Sr2CaMoO6 in C2/m, monoclinic | optB86b-vdW | CBM effective mass 0.98 m_0
RbKCa2Sb2 in P4mm, tetragonal | rSCAN | CBM effective mass 0.68 m_0
PbCd3Zn2Se6 in Cm | r2SCAN+SOC | CBM effective mass 0.29 m_0
K2SnHfTe3Se in Pm | r²SCAN (remark: doubtful) | CBM effective mass 0.54 m_0
Al4P3N in R3m, rhombohedral | HSE06 | CBM effective mass 0.23 m_0
Ba3Sc2WO9 in P-3m1 | vdW-DF3-opt1 | CBM effective mass 0.76 m_0
Li2Tl2STe2Se in C2, monoclinic | PBEsol | CBM effective mass 0.15 m_0
Cd4Zn3S5Te2 in R3m | HISS | CBM effective mass 0.17 m_0
HgCdSSe in P63mc | LMBJ | CBM effective mass 0.13 m_0
Mg2PbGeSb4 in I-4, tetragonal | HSE06 | CBM effective mass 0.05 m_0
Pb2SO in Pmc2_1, orthorhombic | rVV10 | CBM effective mass 0.43 m_0
Cu2InAlO4 in P2/m, monoclinic | r²SCAN | CBM effective mass 0.58 m_0